First-principles data

At the DFT-r2SCAN level, a free-standing 2.99 nm thick (0001) film of Ru (space group P63/mmc) (14 atomic layers, with 7.9 F atoms/nm² adsorbed in an ordered layer on the top face, 300 K, current along [11-20], by projection on atomic spheres) shows a ballistic conductance projected onto the F adsorbate, normalized to the total of 0.4 %, a relative contribution of atomic layer 1 from the top to the ballistic conductance of 8.5 %, a relative contribution of atomic layer 2 from the top to the ballistic conductance of 5.4 %, a relative contribution of atomic layer 3 from the top to the ballistic conductance of 6.7 %, a relative contribution of atomic layer 4 from the top to the ballistic conductance of 7.0 % and a relative contribution of atomic layer 5 from the top to the ballistic conductance of 6.8 %. According to r²SCAN on HSE06 geometries, a substitutional Pt impurity at the Hf site (PtHf) in HfZrO<sub>4</sub> (space group #7) (polar orthorhombic phase, Hf and Zr in alternate (001) planes, charge -3, spin 1/2, about C1 symmetry) (remark: this charge is never the stable one) has a net unpaired spin on all hafnium atoms combined of 0.01 electrons, a net unpaired spin on all oxygen atoms combined of 0.32 electrons, a net unpaired spin on all platinum atoms combined of 0.64 electrons and a net unpaired spin on all zirconium atoms combined of 0.03 electrons. At the DFT-r2SCAN level, vacancy-mediated migration of Be in hexagonal NbN (space group #187) (on N's site, paired with a vacancy of N) shows a local magnetic moment on Be in the most stable configuration of 0 μB, a relaxation volume in the lowest-energy state of 4.7 Å3, a minimum Be-Nb distance in the ground state of 2.25 Å and a minimum Be-N distance in the ground state of 2.90 Å. At the DD-RSH-CAM level, a substitutional vanadium impurity at the Zn site in zinc-blende ZnTe (remark: this method missed its lab check) shows a q<sub>max</sub> (stable charge states) of 1 e. At the r²SCAN-D4/SMD//B3LYP-D4 level, the cleavage by two HF of the Si–O bond of Si(NH<sub>2</sub>)<sub>3</sub>–OSiH<sub>3</sub>, a silicon oxynitride cluster, in aqueous medium (3 further explicit waters, etchant at 1 mol/L, its parts already together, associative path) (remark: this method missed its lab check; the change with temperature is unreliable; probably overstates the barrier, as another protonated group would leave first) shows a log10(k<sub>Eyring</sub>/s⁻¹) per bond at 80 °C with 1 mol/L pre-associated etchant of 2.3. According to PBEsol on r²SCAN+rVV10 geometries, a perovskite (BaZrO<sub>3</sub>)_8 cell with Y occupying 2 of the Ba positions and 1 more left vacant (lowest arrangement found, stress-free, space group Pmm2, pseudocubic axes a ≤ b ≤ c) (remark: not checked against measurements) has an avg. Y Born effective charge (BEC, aa component) of 3.68 e, a site-averaged b-axis Born effective charge of yttrium of 3.86 e, a mean Born effective charge Z*<sub>cc</sub> of Y of 3.84 e, an avg. Ba Born effective charge (BEC, aa component) of 2.65 e, a site-averaged b-axis Born effective charge of barium of 2.72 e and a mean Born effective charge Z*<sub>cc</sub> of Ba of 2.77 e. According to rev-vdW-DF2, atomic S on the stepped Rh(211) surface (1.4 S atoms/nm², most stable site) has a vertical offset of S above the highest atoms of the clean substrate of 0.49 Å, a distance from the sulfur atom to its nearest rhodium neighbor of 2.36 Å and a Bader charge on S of -0.30 e. According to DFT-r2SCAN, N,H-codoped polar orthorhombic HfO<sub>2</sub> (Pca2_1) with N on 1.56% and H on 1.56% of the anion sites (stress-free, Hf32O62NH cell, single domain, axis 1 the long one and 3 along the polarization as counted from fluorite) (remark: not checked against measurements) has an elastic stiffness constant C<sub>11</sub> of 393 GPa, an elastic stiffness constant C<sub>22</sub> of 414 GPa, an elastic stiffness constant C<sub>33</sub> of 413 GPa, an elastic stiffness constant C<sub>23</sub> of 135 GPa, an elastic stiffness constant C<sub>13</sub> of 114 GPa and an elastic stiffness constant C<sub>12</sub> of 148 GPa.